DFT results

## KTbTeSe in No. 160
r2SCAN+rVV10 results
electron mass (in the ab plane): 0.43 m_e
electron mass (along c): 0.74 m_e

## Rb4Nb2Si8O23 in No. 2
DFT-r2SCAN results
electron mass (at 13° from [1−1−1]): 8.4 m_e
electron mass (at 3° from [1−11]): 44 m_e

## Na4Pa3UN8 in R-3m
DFT-r2SCAN results
electron mass (in the ab plane): 17 m_e
electron mass (along c): 22 m_e

## Zn3Ga2Cr12S24 in I-4m2
DFT-r2SCAN results
electron mass (in the ab plane): 0.41 m_e
electron mass (along c): 0.78 m_e